Within r2SCAN, a neutral N vacancy (next to 4 Ga) in Ga4AlN2As3 (space group R3m) (30-atom cell, μ_i = μ_i(pure element)) (remark: doubtful: a reported test of magnetic order or of stability may not show what is said of it) is found to have a ΔE_f of 1.0 eV.
Within r2SCAN, a neutral In vacancy (next to 6 As) in In4PAs3 (space group R-3m) (32-atom cell, from the pure elements) is found to have a ΔE_f of 2.1 eV.
Within r2SCAN, a neutral Pt vacancy (13-fold site) in SrPt4B (space group P6/mmm) (36-atom cell, μ_i = μ_i(pure element)) is found to have a ΔE_f of 1.7 eV.
Neutral Cd on the Te site (next to 4 Cd) in Mg3Cd3Se4Te2 (space group P3m1) (48-atom cell, μ_i = μ_i(pure element)) was studied in PET-OMat-S (machine-learned potential), where its ΔE_f equals 2.5 eV.
Within r²SCAN+rVV10, a neutral Mg vacancy in Mg2Sc2Cu (space group I4/mmm) (25-atom cell, μ_i = μ_i(pure element)) is found to have a ΔE_f of 1.5 eV.
Within HSE06, a neutral Si vacancy (8-fold site) in Zr5Si4 (space group P63/mcm) (36-atom cell, Si-rich) (remark: doubtful: it includes the strain energy of another functional's geometry) is found to have a ΔE_f of 1.2 eV.
Neutral Pt on the W site in W2RuPt (space group I4/mmm) (32-atom cell, μ_i = μ_i(pure element)) was studied in PBEsol, where its ΔE_f equals 0.1 eV.
Within HSE06, a neutral N vacancy (site 1 of 4) in Y6ScAlN8 (space group P2/m) (32-atom cell, μ_i = μ_i(pure element)) (remark: doubtful: it includes the strain energy of another functional's geometry) is found to have a ΔE_f of 2.9 eV.
Neutral N in an interstitial position in Ti2MoPd (space group Fm-3m) (32-atom cell, μ_i = μ_i(pure element)) was studied in PBEsol, where its ΔE_f equals -0.5 eV.
Within r2SCAN, the neutral Se self-interstitial in Sc6Te2Se (space group C2/m) (27-atom cell, μ_i = μ_i(pure element)) is found to have a ΔE_f of -1.3 eV.
Within PBEsol, neutral Nb on the vanadium site in TiNbVSn (space group F-43m) (32-atom cell, μ_i = μ_i(pure element)) is found to have a ΔE_f of 0.1 eV.
Neutral Ir on the Cu site in Ir7Cu (space group Fm-3m) (32-atom supercell, Ir-rich conditions) was studied in HSE06 (remark: doubtful: it includes the strain energy of another functional's geometry), where its ΔE_f equals -0.5 eV.